compound & space group & theory & remark & net spin moment [Bohr magnetons per atom] \\
\hline
Eu3S4 & I-43d & RPBE & - & 2.71 \\
thortveitite-type Mn2P2O7 & C2/m & DFT (PBEsol) & in its own antiferromagnetic order & 0.00 \\